Computed values

[PET-OMAD-S (machine-learned potential)] BaCu2Al3 (P6/mmm): elastic constant C44 = 53.76 GPa, Poisson's ratio (Hill average) = 0.261, longitudinal speed of sound in a polycrystal = 4.998 km/s, transverse speed of sound in a polycrystal = 2.843 km/s, elastic Debye temperature = 354.2 K
[PET-MAD-S 1.6 (machine-learned potential)] Sc3PtZn3Si2 (P-62m): elastic constant C44 = 75.12 GPa, Poisson's ratio (Hill average) = 0.253, longitudinal speed of sound in a polycrystal = 5.322 km/s, transverse speed of sound in a polycrystal = 3.059 km/s, elastic Debye temperature = 394.9 K
[PET-OMAD-S (machine-learned potential)] Al2NP (P-4m2): elastic constant C44 = 78.37 GPa, Poisson's ratio (Hill average) = 0.274, Vickers hardness (empirical estimate) = 9.905 GPa, longitudinal speed of sound in a polycrystal = 8.707 km/s, transverse speed of sound in a polycrystal = 4.857 km/s, elastic Debye temperature = 656.2 K
[PET-MAD-S 1.6 (machine-learned potential)] NaKTa2S4 (P-3m1): elastic constant C44 = 43.92 GPa, Poisson's ratio (Hill average) = 0.237, longitudinal speed of sound in a polycrystal = 4.824 km/s, transverse speed of sound in a polycrystal = 2.831 km/s, elastic Debye temperature = 351.0 K